Computed values

Calculations on Ti₅Ni₄CuGaGe₄ (space group R3m, #160) with HSE yield a calculated band gap of 0.69 eV.

Calculations on ordered In₁.₇₅Al₀.₂₅O₃ (space group P4₂/nmc, #137) with r²SCAN yield a mean atomic volume of 12.7 A^3/atom.

With r2SCAN+rVV10, harmonic, we obtain for Tl₂GeTe₄ (space group Pnma, #62) (element: Tl) a r2SCAN wavenumber of the lowest Γ-point optical phonon (negative when imaginary) of 11 1/cm, a highest optical phonon frequency at the Gamma point calculated with r2SCAN without LO/TO splitting of 233 1/cm, a softest cell-doubling zone-boundary phonon in r2SCAN (imaginary frequencies given as negative) of 11 1/cm, a r2SCAN most negative phonon frequency (0 if no imaginary modes) of 0 1/cm, a maximum phonon frequency (r2SCAN) of 233 1/cm and a mode-averaged phonon frequency ω_avg from the r2SCAN meta-GGA of 83 1/cm.

With r2SCAN+rVV10, we obtain for ReO3F (space group P2/c) a bulk modulus of 21 GPa.

Calculations on Rb4La2BiSbF16 (space group P1) with HSE yield a calculated band gap of 5.79 eV.

With r2SCAN+rVV10, we obtain for an As₅Te₄(101̄1) slab (space group P3̄m1, #164) a specific surface energy of 0.33 J m-2.

With HSE, we obtain for Be₉Sb₂SiTe₈ (space group P4̄m2, #115) a calculated band gap of 1.73 eV.

With r²SCAN, we obtain for CsAgIn₂Te₄ (space group C2/c, #15) (temperature: 300) a c-axis κ_lat at 300 K from first-principles Boltzmann transport (r²SCAN) of 0.22 W/mK.